When γ-Si3N4 [Fd-3m] (+1% biaxial strain in the (001) plane) is calculated with GFN1-xTB (tight binding), the strain-induced change in total energy is 2.843 meV per atom and the mean in-plane stress σ∥ (positive = tensile) is 4.955 GPa.